Simulation summary

Calculations on Nb$_{3}$Co in Fm$\bar{3}$m, no. 225 with AM05+SOC yield a computed band gap of 0.00 eV.